First-principles data

When the (10-14) surface of B1 Ir1 O3 [R-3c, No. 167] is calculated with r2SCAN meta-GGA, the surface formation energy is 1.6 J m-2.
We ran r2SCAN+rVV10 on Li4 P3 Y1 Zn1 [R3m, No. 160] and found that its average volume per atom is 16 Å³/atom.
When S2 Si1 [Pna21, No. 33] is calculated with r2SCAN+rVV10, the shear modulus G is 25 GPa and the elastic modulus (E) is 61 GPa.
When Pt1 Sb2 Sr2 [Cmc21, No. 36] is calculated with r2SCAN meta-GGA, the net magnetization is 0.0 Bohr magnetons per atom.
We ran HSE06 hybrid DFT on Lu2 O7 Pt2 [Fd-3m, No. 227] and found that its E_form is -2.1 eV/atom.
When Cl4 Hg1 K2 [Pbam, No. 55] is calculated with r2SCAN+rVV10, the B0 is 23 GPa.
When Au1 Cl1 Cs2 [Fm-3m, No. 225] (temperature: 600, bands: hse06, doping: 21) is calculated with Boltzmann transport at a constant relaxation time (r2SCAN's bands fitted to HSE06's, with spin-orbit coupling), the Seebeck coefficient at 600 K and an electron concentration of 10²¹ cm⁻³ in the constant relaxation time approximation is -86 uV/K, the inertial (conductivity) effective mass at 10²¹ electrons/cm³ and 600 K is 0.58 m₀, the n-type Fermi surface complexity factor Nv*K* (10²¹ cm⁻³, 600 K) is 4.1, the doping-optimized n-type power factor at 600 K for a 10 fs scattering time is 42.7 μW/(cm K²), the maximum n-type power factor along the best axis at 600 K (τ = 10 fs) is 42.7 μW/(cm K²) and the n-type power factor anisotropy at 600 K (best-axis peak over worst-axis value at the same doping) is 1.0.
When Ca2 Hf5 O12 [P1, No. 1] is calculated with HSE06 hybrid DFT, the E_form is -3.5 eV/atom.
We ran r2SCAN meta-GGA on Mn2 Ta1 V1 [Fm-3m, No. 225] and found that its B0 is 253 GPa.
We ran r2SCAN meta-GGA on the (001) surface of Hf1 O3 Rb2 [P21/m, No. 11] and found that its surface formation energy is 0.3 J m-2.
When S1 Sc1 Se1 Te2 Y1 [P1, No. 1] (temperature: 600, bands: hse06, carriers: holes, doping: 19) is calculated with phonons at Γ and the response to a field (r2SCAN), the static dielectric constant εs (AMSET input) is 42.2 and the effective energy of the polar optical phonons is 26 meV.
When Al1 Ga1 Sb2 [I-42d, No. 122] (carriers: electrons) is calculated with a model fitted to full electron-phonon transport (PBEsol, on bands fitted to HSE06's, with spin-orbit coupling) (remark: not converged), the peak n-type power factor (PF) is 75 μW/(cm K²).
When Be4 Cu1 O5 [P42/mmc, No. 131] is calculated with r2SCAN+U, the B0 is 213 GPa.
When the (101) surface of Ag2 Ca1 Si2 [I4/mmm, No. 139] is calculated with r2SCAN meta-GGA, the vacuum work function is 2.8 eV.
When As2 Cu1 [Pca21, No. 29] (temperature: 600, bands: hse06, carriers: electrons, doping: 19) is calculated with r2SCAN's bands fitted to HSE06's (with spin-orbit coupling), the HSE06+SOC band gap of the bands used is 1.02 eV.
When chalcopyrite AgAlS2 [I-42d] is calculated with r2SCAN+rVV10, the E_form is -0.9 eV/atom.